Relaxed structures from a DFT study of interstitial N at the C core of the basal 30° Shockley partial in SiC (P63mc)

They can include metastable forms and reference structures, such as a clean host or a free molecule. Learned potentials proposed many of the starting structures, and made any amorphous part.

The defect in the dipole's cell (C448NSi448, charge -1), relaxed in r2SCAN:
897
Lattice="19.1785 -20.1684 -0.681 18.2296 20.1684 0.7312 0 0 12.3107" pbc="T T T"
C 15.358 -0.331 0.046
C 19.052 -2.834 0.142
Si 20.816 -2.199 0.121
C 17.269 -17.956 0.196
Si 20.836 -17.329 0.204
C 20.897 -5.352 0.234
Si 19.104 -4.728 0.217
C 13.719 -2.853 0.243
C 24.433 -2.8 0.178
Si 15.47 -2.219 0.166
Si 26.209 -2.137 0.192
C 10.048 -0.488 0.177
C 15.552 -15.434 0.285
C 20.885 -15.437 0.254
Si 19.113 -14.807 0.262
C 19.14 -12.911 0.29
C 24.498 -12.919 0.319
Si 15.584 -12.286 0.32
Si 20.925 -12.287 0.292
C 15.592 -10.401 0.317
C 20.932 -10.395 0.3
Si 17.368 -9.769 0.297
Si 22.714 -9.761 0.322
C 12.035 -7.89 0.345
C 17.36 -7.876 0.276
C 22.707 -7.86 0.314
Si 15.578 -7.255 0.288
Si 20.918 -7.243 0.278
C 15.555 -5.371 0.255
Si 13.769 -4.745 0.292
Si 24.474 -4.696 0.273
C 13.806 -12.903 0.36
C 10.259 -10.39 0.421
C 26.288 -10.401 0.385
Si 12.037 -9.77 0.368
Si 10.259 -7.271 0.403
Si 26.286 -7.211 0.391
C 10.258 -5.4 0.407
C 26.282 -5.299 0.356
Si 10.206 -2.307 0.413
Si 28.071 -9.768 0.451
C 28.067 -7.854 0.477
Si 8.479 -4.792 0.511
Si 29.897 -4.698 0.543
C 31.674 -5.35 0.598
C 8.488 -2.953 0.616
C 29.941 -2.801 0.603
C 3.232 -2.839 0.679
Si 5.028 -2.211 0.654
Si 31.755 -2.191 0.692
C 5.063 -0.312 0.791
C 31.88 -0.297 0.839
Si 3.324 0.316 0.802
Si 35.422 0.322 0.844
Si 30.143 0.344 0.91
C 3.424 2.211 0.886
Si 8.565 0.292 0.957
C 30.202 2.242 1.024
Si 7.027 2.81 0.964
Si 33.74 2.846 0.963
C 7.079 4.702 1.011
Si 5.297 5.347 0.974
Si 7.111 7.861 1.044
C 8.816 2.155 1.051
Si 28.48 2.972 1.139
Si 10.691 5.29 1.127
Si 32.017 5.375 1.067
C 10.688 7.21 1.126
C 28.491 4.827 1.159
Si 26.71 5.421 1.236
C 26.709 7.297 1.228
Si 12.471 7.85 1.204
Si 28.488 7.907 1.168
C 12.465 9.753 1.215
Si 24.928 10.403 1.223
C 24.931 12.281 1.219
Si 12.474 12.923 1.248
C 24.999 2.252 1.31
Si 12.507 2.774 1.338
C 12.491 4.678 1.251
C 17.865 4.725 1.348
C 23.183 4.753 1.316
Si 16.075 5.347 1.318
Si 21.405 5.373 1.335
C 16.052 7.245 1.278
C 21.385 7.265 1.305
Si 17.828 7.876 1.299
Si 23.155 7.898 1.28
C 17.819 9.765 1.29
C 23.151 9.776 1.264
Si 14.249 10.389 1.26
Si 19.598 10.401 1.291
C 14.254 12.291 1.282
C 19.605 12.293 1.301
Si 17.83 12.916 1.31
Si 23.163 12.914 1.27
C 17.855 14.806 1.344
C 23.18 14.792 1.306
Si 16.085 15.439 1.342
Si 21.421 15.438 1.343
Si 25.074 0.353 1.43
C 14.329 2.186 1.406
C 19.704 2.215 1.416
Si 17.914 2.835 1.412
Si 23.224 2.865 1.364
C 16.134 17.335 1.405
Si 17.927 17.965 1.426
C 18.049 -0.322 1.548
C 23.344 -0.297 1.517
Si 19.8 0.32 1.517
C 18.002 19.861 1.507
C 12.632 -0.358 1.647
Si 14.421 0.29 1.567
C 19.929 -17.956 1.729
Si 18.167 -17.327 1.744
C 16.388 -2.845 1.705
C 21.732 -2.823 1.683
Si 18.144 -2.21 1.665
Si 23.502 -2.181 1.68
C 18.214 -15.437 1.796
Si 16.446 -14.804 1.823
Si 21.789 -14.81 1.804
C 21.816 -12.911 1.83
Si 18.251 -12.288 1.832
C 18.26 -10.4 1.835
Si 20.038 -9.766 1.835
C 14.697 -7.883 1.837
C 20.031 -7.87 1.819
Si 18.246 -7.251 1.808
C 18.224 -5.364 1.767
C 23.583 -5.334 1.814
Si 16.437 -4.738 1.775
Si 21.783 -4.717 1.766
C 27.208 -2.721 1.812
Si 12.814 -2.239 1.788
C 16.47 -12.911 1.851
Si 12.924 -12.274 1.909
Si 23.605 -12.29 1.854
C 12.929 -10.398 1.899
C 23.61 -10.393 1.869
Si 14.703 -9.771 1.86
Si 25.394 -9.759 1.914
C 25.389 -7.846 1.919
Si 12.916 -7.267 1.872
Si 23.598 -7.23 1.858
C 12.9 -5.387 1.853
Si 11.119 -4.767 1.944
Si 27.192 -4.654 1.901
Si 9.366 -9.771 1.967
C 9.365 -7.896 1.95
Si 7.588 -7.279 2.023
Si 28.967 -7.223 2.033
C 11.082 -2.875 1.974
C 7.594 -5.414 2.056
C 28.977 -5.317 2.05
Si 5.84 -4.747 2.113
Si 29.053 -2.159 2.143
Si 32.584 -4.722 2.161
C 5.867 -2.854 2.189
C 32.633 -2.825 2.23
Si 7.648 -2.254 2.163
Si 2.356 -2.206 2.227
Si 34.434 -2.2 2.271
C 2.414 -0.309 2.318
Si 0.666 0.32 2.33
Si 27.635 0.55 2.344
C 7.728 -0.362 2.435
C 34.52 -0.305 2.371
Si 5.977 0.293 2.354
Si 32.763 0.33 2.405
Si 4.333 2.828 2.447
C 29.274 -0.293 2.454
C 6.106 2.189 2.473
C 32.845 2.22 2.497
C 4.387 4.722 2.498
Si 31.093 2.862 2.565
C 9.788 4.657 2.642
C 31.125 4.75 2.612
Si 7.996 5.315 2.571
C 8.007 7.228 2.591
C 27.62 2.369 2.702
Si 9.769 2.742 2.652
Si 29.37 5.419 2.69
C 29.377 7.295 2.698
Si 9.793 7.849 2.656
C 9.788 9.757 2.68
Si 11.57 10.393 2.745
Si 25.852 2.918 2.82
C 25.828 4.791 2.793
Si 13.392 5.325 2.79
Si 24.054 5.398 2.839
C 13.375 7.23 2.756
C 18.722 7.255 2.844
C 24.044 7.281 2.817
Si 15.154 7.865 2.805
Si 20.494 7.885 2.841
Si 25.819 7.905 2.773
C 15.144 9.759 2.804
C 20.487 9.77 2.828
C 25.817 9.777 2.755
Si 16.927 10.395 2.827
Si 22.264 10.404 2.808
C 11.57 12.301 2.772
C 16.933 12.292 2.843
C 22.269 12.291 2.812
Si 15.155 12.916 2.831
Si 20.499 12.918 2.841
C 11.597 2.135 2.887
C 22.357 2.23 2.921
Si 15.235 2.82 2.931
Si 20.577 2.848 2.941
C 15.19 4.712 2.856
C 20.528 4.736 2.885
Si 18.746 5.361 2.88
C 15.18 14.808 2.865
C 20.52 14.803 2.875
Si 18.754 15.438 2.893
C 26.054 -0.247 2.985
Si 22.446 0.335 3.034
C 17.037 2.206 2.96
C 18.798 17.332 2.954
C 15.4 -0.336 3.094
C 20.701 -0.311 3.074
Si 17.145 0.309 3.063
C 19.052 -2.834 3.218
Si 15.492 -2.224 3.233
Si 20.815 -2.199 3.198
C 17.268 -17.955 3.274
Si 20.832 -17.33 3.283
C 20.884 -15.438 3.333
Si 19.112 -14.807 3.34
C 15.568 -5.379 3.331
C 20.897 -5.353 3.312
Si 19.105 -4.729 3.294
C 13.752 -2.872 3.306
C 24.449 -2.787 3.254
Si 26.237 -2.117 3.276
Si 11.771 0.243 3.263
C 15.552 -15.433 3.362
C 13.806 -12.904 3.437
C 19.14 -12.911 3.367
C 24.499 -12.92 3.396
Si 15.585 -12.288 3.397
Si 20.925 -12.288 3.37
C 15.594 -10.405 3.394
C 20.932 -10.396 3.378
Si 12.037 -9.776 3.445
Si 17.37 -9.772 3.374
Si 22.714 -9.762 3.401
C 12.035 -7.898 3.423
C 17.365 -7.88 3.353
C 22.706 -7.861 3.392
Si 15.584 -7.262 3.366
Si 20.918 -7.244 3.356
C 26.284 -5.298 3.432
Si 13.785 -4.761 3.366
Si 24.48 -4.689 3.35
C 10.257 -10.392 3.499
C 26.288 -10.401 3.464
Si 28.071 -9.767 3.529
Si 10.252 -7.292 3.479
Si 26.286 -7.211 3.467
C 10.248 -5.43 3.487
C 28.068 -7.854 3.554
Si 8.477 -4.796 3.591
Si 29.895 -4.699 3.626
Si 10.227 -2.329 3.601
C 31.674 -5.35 3.676
C 8.473 -2.927 3.677
C 29.937 -2.803 3.693
Si 4.995 -2.218 3.744
C 3.215 -2.843 3.755
Si 31.75 -2.187 3.776
C 5.049 -0.323 3.856
C 31.861 -0.293 3.935
Si 3.311 0.314 3.869
Si 35.422 0.322 3.923
Si 8.575 0.261 3.964
Si 30.103 0.352 4.005
C 3.418 2.207 3.967
Si 7.029 2.805 4.047
Si 33.74 2.847 4.04
C 8.809 2.145 4.125
C 30.205 2.24 4.108
C 7.08 4.7 4.088
Si 5.297 5.346 4.052
Si 32.018 5.375 4.144
Si 7.111 7.862 4.123
C 10.213 -0.514 4.173
Si 28.475 2.928 4.226
C 28.486 4.802 4.241
Si 10.701 5.301 4.204
C 10.692 7.216 4.204
Si 28.487 7.907 4.245
C 12.504 4.689 4.322
Si 26.712 5.415 4.314
C 26.71 7.293 4.305
Si 12.474 7.853 4.281
C 12.466 9.755 4.292
C 23.149 9.774 4.341
Si 14.25 10.39 4.338
Si 24.927 10.398 4.303
C 24.928 12.275 4.3
Si 12.474 12.923 4.326
Si 23.16 12.911 4.347
C 24.998 2.261 4.384
Si 12.538 2.792 4.408
Si 23.224 2.866 4.439
C 17.866 4.725 4.425
C 23.182 4.753 4.393
Si 16.077 5.348 4.394
Si 21.404 5.373 4.412
C 16.053 7.246 4.355
C 21.384 7.264 4.382
Si 17.828 7.876 4.377
Si 23.154 7.897 4.357
C 17.819 9.765 4.368
Si 19.598 10.4 4.369
C 14.254 12.292 4.36
C 19.605 12.293 4.379
Si 17.83 12.916 4.388
C 17.854 14.805 4.422
C 23.174 14.792 4.382
Si 16.084 15.439 4.42
Si 21.412 15.433 4.421
Si 25.112 0.37 4.491
C 14.362 2.19 4.477
C 19.708 2.216 4.494
Si 17.919 2.835 4.489
C 16.133 17.334 4.482
Si 17.925 17.965 4.503
C 18.055 -0.321 4.625
C 23.362 -0.288 4.578
Si 14.542 0.293 4.626
Si 19.803 0.32 4.595
C 17.999 19.861 4.587
Si 18.149 -2.209 4.742
C 12.854 -0.374 4.698
C 19.929 -17.957 4.809
Si 18.166 -17.328 4.823
C 18.228 -5.365 4.845
Si 21.784 -4.716 4.843
C 16.397 -2.847 4.782
C 21.734 -2.819 4.758
Si 23.505 -2.173 4.753
C 18.214 -15.438 4.874
Si 16.446 -14.805 4.902
Si 21.789 -14.81 4.882
C 16.47 -12.912 4.93
C 21.817 -12.912 4.908
Si 18.251 -12.289 4.911
Si 23.607 -12.293 4.933
C 18.26 -10.401 4.913
C 23.61 -10.395 4.948
Si 14.708 -9.778 4.938
Si 20.039 -9.767 4.914
C 14.709 -7.897 4.915
C 20.032 -7.872 4.897
Si 12.931 -7.29 4.949
Si 18.248 -7.253 4.886
Si 23.598 -7.229 4.934
C 12.933 -5.427 4.927
C 23.584 -5.334 4.888
Si 16.442 -4.74 4.853
C 27.199 -2.731 4.894
Si 12.879 -2.271 4.852
Si 12.924 -12.275 4.986
C 12.93 -10.4 4.977
Si 9.365 -9.775 5.047
Si 25.394 -9.759 4.992
C 9.363 -7.901 5.033
C 25.389 -7.846 4.996
Si 11.156 -4.845 5.007
Si 27.19 -4.657 4.979
C 11.177 -3.018 5.01
Si 7.588 -7.281 5.101
Si 28.966 -7.225 5.112
C 7.59 -5.412 5.131
C 28.974 -5.321 5.129
Si 5.831 -4.755 5.192
Si 32.585 -4.723 5.238
Si 7.609 -2.255 5.231
Si 29.024 -2.148 5.222
C 5.844 -2.869 5.264
C 32.638 -2.827 5.306
Si 2.351 -2.207 5.309
Si 34.436 -2.201 5.348
C 7.612 -0.363 5.398
C 2.422 -0.311 5.399
C 34.527 -0.306 5.448
Si 0.668 0.319 5.41
Si 5.925 0.298 5.422
C 29.162 -0.262 5.515
Si 32.775 0.331 5.474
C 6.098 2.189 5.549
Si 4.331 2.831 5.527
C 32.848 2.221 5.575
Si 31.097 2.864 5.639
C 4.387 4.723 5.575
Si 8.005 5.309 5.646
Si 9.804 2.736 5.702
C 9.802 4.655 5.712
C 31.127 4.751 5.689
C 8.01 7.224 5.668
Si 9.794 7.852 5.733
C 27.591 2.372 5.775
Si 29.372 5.421 5.76
C 13.377 7.232 5.834
C 29.377 7.296 5.773
Si 25.818 7.903 5.85
C 9.788 9.758 5.758
C 25.816 9.774 5.833
Si 11.571 10.393 5.822
C 11.571 12.301 5.85
C 10.265 -0.526 5.915
C 11.65 2.151 5.939
Si 25.837 2.928 5.895
C 15.195 4.715 5.935
C 25.822 4.797 5.873
Si 13.398 5.329 5.869
Si 24.05 5.4 5.917
C 18.721 7.255 5.922
C 24.041 7.282 5.894
Si 15.155 7.866 5.883
Si 20.494 7.885 5.919
C 15.145 9.76 5.882
C 20.486 9.77 5.906
Si 16.927 10.395 5.905
Si 22.263 10.403 5.886
C 16.933 12.291 5.921
C 22.268 12.29 5.89
Si 15.155 12.916 5.909
Si 20.498 12.917 5.919
C 15.181 14.808 5.943
C 25.947 -0.284 6.041
C 17.047 2.208 6.039
C 22.361 2.23 6
Si 15.247 2.825 6.008
Si 20.579 2.847 6.02
C 20.528 4.735 5.963
Si 18.745 5.36 5.959
C 20.518 14.802 5.955
Si 18.752 15.438 5.972
C 18.795 17.332 6.033
Si 22.457 0.336 6.105
Si 27.59 0.554 6.138
C 15.439 -0.333 6.188
C 20.708 -0.31 6.153
Si 11.9 0.254 6.159
Si 17.169 0.311 6.154
C 19.054 -2.833 6.299
C 24.432 -2.799 6.333
Si 15.508 -2.223 6.316
Si 20.817 -2.198 6.277
Si 26.208 -2.137 6.347
C 17.268 -17.956 6.353
Si 20.835 -17.332 6.362
C 15.552 -15.434 6.441
C 20.887 -15.44 6.411
Si 19.114 -14.808 6.418
C 19.141 -12.912 6.446
Si 20.926 -12.289 6.448
C 17.366 -7.881 6.432
Si 15.587 -7.264 6.443
Si 20.919 -7.243 6.434
C 15.573 -5.381 6.41
C 20.899 -5.353 6.389
Si 13.793 -4.766 6.444
Si 19.106 -4.728 6.373
Si 24.474 -4.695 6.428
C 13.77 -2.878 6.389
C 13.806 -12.904 6.516
C 24.503 -12.927 6.473
Si 15.585 -12.288 6.477
C 15.594 -10.406 6.474
C 20.933 -10.397 6.457
C 26.289 -10.402 6.541
Si 12.038 -9.777 6.524
Si 17.37 -9.772 6.453
Si 22.715 -9.763 6.479
C 12.037 -7.899 6.501
C 22.707 -7.86 6.47
Si 26.286 -7.211 6.546
C 26.281 -5.298 6.511
Si 10.272 -2.335 6.495
C 10.258 -10.394 6.578
Si 28.072 -9.768 6.607
C 28.067 -7.854 6.632
Si 10.253 -7.293 6.562
C 10.253 -5.431 6.562
Si 8.485 -4.789 6.655
Si 29.897 -4.698 6.699
C 8.499 -2.913 6.707
C 31.674 -5.35 6.753
C 3.215 -2.844 6.834
C 29.941 -2.801 6.759
Si 4.994 -2.22 6.827
Si 31.755 -2.191 6.847
Si 8.69 0.22 6.818
C 5.06 -0.327 6.947
C 31.88 -0.297 6.995
Si 3.321 0.312 6.959
Si 35.422 0.321 7.003
C 3.423 2.205 7.046
Si 30.143 0.344 7.065
Si 7.057 2.779 7.112
Si 33.74 2.846 7.119
Si 5.307 5.335 7.128
C 8.861 2.11 7.166
C 30.202 2.242 7.179
C 7.095 4.682 7.162
Si 32.017 5.375 7.223
Si 7.113 7.859 7.2
Si 28.48 2.972 7.294
C 28.491 4.827 7.315
Si 10.706 5.304 7.277
C 10.694 7.218 7.28
Si 28.488 7.904 7.324
C 12.507 4.691 7.401
Si 26.71 5.42 7.392
C 16.053 7.246 7.434
C 26.709 7.295 7.383
Si 12.475 7.855 7.359
Si 23.153 7.896 7.436
C 12.467 9.756 7.37
C 17.819 9.765 7.446
C 23.149 9.773 7.419
Si 14.251 10.391 7.416
Si 19.598 10.4 7.447
Si 24.926 10.397 7.38
C 14.255 12.292 7.438
C 24.927 12.273 7.376
Si 12.474 12.923 7.404
Si 23.16 12.908 7.426
C 24.998 2.252 7.466
Si 12.547 2.793 7.478
Si 23.223 2.865 7.521
C 17.866 4.726 7.506
C 23.182 4.752 7.472
Si 16.077 5.349 7.475
Si 21.403 5.372 7.491
C 21.383 7.263 7.46
Si 17.828 7.876 7.455
C 19.604 12.293 7.458
Si 17.83 12.916 7.466
C 17.854 14.806 7.501
C 23.173 14.789 7.461
Si 16.084 15.439 7.499
Si 21.412 15.432 7.5
Si 25.073 0.353 7.587
C 14.366 2.193 7.551
C 19.708 2.216 7.574
Si 17.919 2.836 7.57
C 16.133 17.335 7.562
Si 17.925 17.965 7.584
C 12.806 -0.36 7.726
C 18.059 -0.319 7.716
C 23.342 -0.297 7.674
Si 14.524 0.296 7.691
Si 19.806 0.321 7.68
C 18.001 19.86 7.668
C 21.73 -2.822 7.84
Si 18.15 -2.208 7.826
Si 23.501 -2.181 7.837
C 19.931 -17.958 7.886
Si 18.168 -17.329 7.9
C 18.228 -5.364 7.924
Si 16.442 -4.738 7.933
Si 21.782 -4.717 7.923
C 16.396 -2.844 7.869
Si 12.86 -2.25 7.912
C 18.215 -15.439 7.951
Si 16.447 -14.805 7.979
Si 21.795 -14.816 7.959
C 16.471 -12.912 8.008
C 21.82 -12.915 7.986
Si 18.252 -12.289 7.989
Si 23.609 -12.297 8.009
C 18.26 -10.401 7.992
C 23.611 -10.397 8.025
Si 14.705 -9.773 8.016
Si 20.039 -9.767 7.991
C 14.702 -7.887 7.992
C 20.032 -7.871 7.975
Si 12.922 -7.272 8.026
Si 18.248 -7.252 7.964
Si 23.598 -7.23 8.013
C 12.915 -5.398 8.002
C 23.583 -5.334 7.969
C 27.208 -2.721 7.968
Si 12.924 -12.274 8.065
C 12.929 -10.398 8.056
Si 9.366 -9.773 8.126
Si 25.395 -9.76 8.07
C 9.364 -7.9 8.112
C 25.388 -7.847 8.074
Si 11.137 -4.779 8.071
Si 27.192 -4.654 8.056
C 11.127 -2.904 8.052
Si 7.589 -7.278 8.173
Si 28.967 -7.224 8.189
C 7.595 -5.414 8.195
C 28.977 -5.317 8.206
Si 5.841 -4.752 8.266
Si 32.584 -4.722 8.317
C 5.867 -2.861 8.33
Si 7.651 -2.264 8.284
Si 29.053 -2.159 8.298
C 32.633 -2.825 8.386
Si 2.358 -2.207 8.391
Si 34.434 -2.201 8.428
C 7.78 -0.37 8.401
C 2.426 -0.312 8.479
C 34.52 -0.305 8.529
Si 0.673 0.318 8.49
Si 6.024 0.284 8.481
Si 27.635 0.55 8.5
C 29.274 -0.293 8.61
Si 32.763 0.33 8.561
C 6.127 2.173 8.617
Si 4.35 2.818 8.601
C 32.844 2.22 8.653
Si 31.093 2.862 8.721
C 4.397 4.713 8.652
Si 8.006 5.305 8.723
C 8.01 7.221 8.744
Si 9.811 2.749 8.76
C 9.804 4.659 8.781
C 31.125 4.75 8.768
Si 29.37 5.419 8.846
Si 9.794 7.848 8.811
C 9.788 9.756 8.836
C 27.62 2.368 8.857
C 25.827 4.79 8.949
C 13.375 7.231 8.914
C 29.377 7.295 8.855
Si 25.818 7.904 8.929
C 25.816 9.775 8.911
Si 11.571 10.392 8.9
C 11.57 12.301 8.927
C 11.643 2.144 9.006
Si 25.852 2.918 8.976
C 15.19 4.714 9.015
C 20.527 4.736 9.042
Si 13.393 5.328 8.95
Si 18.744 5.36 9.038
Si 24.054 5.397 8.995
C 18.721 7.255 9.001
C 24.043 7.281 8.972
Si 15.154 7.865 8.963
Si 20.494 7.885 8.998
C 15.145 9.759 8.96
C 20.486 9.77 8.984
Si 16.927 10.395 8.983
Si 22.263 10.403 8.964
C 16.933 12.292 8.999
C 22.269 12.289 8.968
Si 15.155 12.916 8.987
Si 20.499 12.917 8.998
C 15.18 14.808 9.021
C 20.52 14.803 9.034
N 10.375 -0.509 9.125
C 26.054 -0.247 9.14
C 17.038 2.207 9.12
C 22.357 2.23 9.079
Si 15.238 2.822 9.091
Si 20.576 2.848 9.1
Si 18.754 15.438 9.051
C 18.799 17.332 9.113
C 20.699 -0.311 9.238
Si 11.884 0.254 9.199
Si 17.144 0.311 9.235
Si 22.445 0.335 9.194
C 15.396 -0.329 9.272
C 17.269 -17.956 9.429
Si 20.841 -17.334 9.436
C 19.051 -2.833 9.381
C 24.449 -2.787 9.41
Si 15.487 -2.218 9.395
Si 20.814 -2.198 9.358
Si 26.236 -2.117 9.431
C 15.552 -15.434 9.518
C 20.889 -15.441 9.487
Si 19.115 -14.809 9.495
C 19.141 -12.913 9.523
Si 20.926 -12.289 9.525
C 20.932 -10.397 9.533
Si 17.369 -9.77 9.53
C 17.362 -7.878 9.509
C 22.706 -7.861 9.548
Si 15.581 -7.257 9.521
Si 20.918 -7.243 9.512
C 15.563 -5.373 9.488
C 20.897 -5.353 9.469
Si 13.78 -4.749 9.522
Si 19.104 -4.728 9.453
Si 24.48 -4.689 9.506
C 13.741 -2.859 9.467
C 13.807 -12.904 9.593
C 24.504 -12.928 9.551
Si 15.585 -12.286 9.554
C 15.593 -10.402 9.552
C 26.289 -10.403 9.618
Si 12.037 -9.77 9.601
Si 22.714 -9.763 9.555
C 12.035 -7.89 9.578
Si 10.255 -7.274 9.634
Si 26.286 -7.211 9.623
C 10.255 -5.405 9.629
C 26.284 -5.299 9.587
Si 10.226 -2.24 9.602
C 10.258 -10.39 9.656
Si 28.072 -9.768 9.684
C 28.068 -7.855 9.709
Si 8.482 -4.777 9.721
C 31.673 -5.35 9.831
Si 29.895 -4.7 9.781
C 8.484 -2.921 9.764
C 29.937 -2.803 9.848
Si 8.951 0.239 9.78
C 3.234 -2.84 9.91
Si 5.032 -2.223 9.913
Si 31.75 -2.187 9.932
C 5.111 -0.322 10.006
Si 3.35 0.31 10.025
C 31.86 -0.293 10.091
Si 35.425 0.322 10.078
C 3.431 2.204 10.119
Si 30.103 0.352 10.16
C 8.873 2.108 10.221
Si 7.065 2.764 10.183
Si 33.74 2.846 10.196
C 7.097 4.676 10.238
Si 5.31 5.333 10.206
C 30.205 2.24 10.263
Si 32.019 5.375 10.3
Si 7.113 7.859 10.277
Si 28.475 2.928 10.381
C 28.486 4.802 10.396
Si 10.696 5.293 10.361
C 10.689 7.211 10.36
Si 12.472 7.85 10.438
Si 28.488 7.908 10.401
C 12.465 9.753 10.448
C 24.998 2.261 10.54
C 12.498 4.685 10.48
C 23.182 4.754 10.549
Si 26.712 5.416 10.47
C 16.052 7.245 10.513
C 21.384 7.265 10.538
C 26.71 7.294 10.461
Si 17.827 7.876 10.533
Si 23.154 7.898 10.513
C 17.818 9.765 10.524
C 23.151 9.776 10.497
Si 14.249 10.389 10.493
Si 19.598 10.4 10.525
Si 24.928 10.402 10.457
C 14.254 12.291 10.516
C 19.605 12.293 10.535
C 24.931 12.279 10.453
Si 12.474 12.923 10.482
Si 17.83 12.916 10.544
Si 23.163 12.912 10.503
C 23.18 14.79 10.536
Si 25.113 0.37 10.647
C 14.345 2.192 10.634
Si 12.525 2.787 10.563
Si 23.224 2.866 10.595
C 17.863 4.725 10.584
Si 16.073 5.347 10.554
Si 21.404 5.374 10.569
C 17.855 14.805 10.579
Si 16.085 15.439 10.576
Si 21.421 15.436 10.577
C 16.135 17.334 10.639
C 23.364 -0.289 10.734
C 19.702 2.215 10.653
Si 17.912 2.835 10.65
Si 17.928 17.964 10.661
C 18.003 19.86 10.743
C 12.72 -0.347 10.831
C 18.039 -0.32 10.796
Si 14.465 0.296 10.788
Si 19.794 0.32 10.759
C 16.381 -2.841 10.948
C 21.735 -2.82 10.915
Si 18.139 -2.209 10.905
Si 23.506 -2.173 10.909
C 19.933 -17.958 10.962
Si 18.169 -17.329 10.977
C 18.215 -15.438 11.029
Si 21.79 -14.808 11.036
Si 18.245 -7.25 11.042
C 18.222 -5.362 11.002
C 23.584 -5.334 11.044
Si 16.433 -4.735 11.012
Si 21.784 -4.716 10.999
C 27.199 -2.731 11.049
Si 12.83 -2.234 11.001
Si 16.447 -14.805 11.057
C 16.471 -12.911 11.085
C 21.816 -12.91 11.063
Si 12.924 -12.272 11.142
Si 18.252 -12.288 11.066
Si 23.607 -12.294 11.086
C 12.929 -10.396 11.133
C 18.259 -10.4 11.069
C 23.611 -10.395 11.101
Si 14.703 -9.769 11.093
Si 20.038 -9.766 11.068
Si 25.395 -9.759 11.147
C 14.698 -7.882 11.069
C 20.029 -7.87 11.052
Si 12.918 -7.264 11.104
Si 23.598 -7.23 11.089
C 12.904 -5.386 11.081
Si 11.125 -4.762 11.148
Si 27.19 -4.657 11.135
C 11.098 -2.883 11.14
Si 9.368 -9.766 11.203
C 9.369 -7.888 11.187
C 25.389 -7.846 11.151
Si 7.593 -7.268 11.251
Si 28.966 -7.225 11.267
C 7.602 -5.402 11.276
C 28.974 -5.321 11.284
Si 5.844 -4.741 11.344
C 9 -0.642 11.308
Si 32.585 -4.723 11.393
C 5.886 -2.873 11.415
Si 7.72 -2.21 11.42
Si 29.024 -2.148 11.377
C 32.638 -2.828 11.461
Si 2.366 -2.207 11.465
Si 34.436 -2.201 11.503
C 2.438 -0.31 11.548
C 34.527 -0.306 11.602
Si 0.679 0.318 11.562
Si 5.978 0.321 11.587
Si 32.775 0.331 11.629
C 29.163 -0.263 11.67
C 6.108 2.211 11.694
C 32.848 2.221 11.73
Si 4.339 2.837 11.675
C 4.387 4.728 11.73
Si 31.097 2.864 11.794
C 31.127 4.752 11.844
Si 8 5.306 11.8
C 8.007 7.222 11.822
C 7.569 -0.414 11.897
C 27.591 2.372 11.93
Si 9.782 2.712 11.86
C 9.786 4.641 11.867
Si 29.372 5.422 11.915
C 29.378 7.297 11.929
Si 9.791 7.848 11.889
C 9.787 9.756 11.914
Si 25.838 2.929 12.05
C 25.822 4.798 12.028
Si 13.387 5.32 12.03
C 13.373 7.227 11.992
C 24.043 7.284 12.05
Si 15.152 7.863 12.04
Si 25.819 7.906 12.005
C 15.144 9.758 12.038
C 25.818 9.779 11.988
Si 11.57 10.392 11.978
Si 22.264 10.405 12.041
C 11.57 12.3 12.005
C 22.27 12.292 12.045
C 11.61 2.152 12.095
C 15.185 4.71 12.094
C 20.528 4.736 12.118
Si 18.745 5.36 12.114
Si 24.052 5.401 12.072
C 18.722 7.255 12.078
Si 20.495 7.885 12.075
C 20.487 9.771 12.061
Si 16.926 10.394 12.061
C 16.933 12.291 12.077
Si 15.155 12.915 12.065
Si 20.5 12.919 12.075
C 15.181 14.807 12.098
C 20.523 14.805 12.11
Si 18.757 15.439 12.127
C 25.949 -0.285 12.196
C 17.027 2.205 12.199
C 22.36 2.23 12.155
Si 15.225 2.817 12.171
Si 20.578 2.847 12.176
C 18.803 17.333 12.189
C 20.707 -0.311 12.308
Si 11.729 0.256 12.331
Si 17.121 0.309 12.315
Si 22.456 0.336 12.26
Si 27.591 0.554 12.294
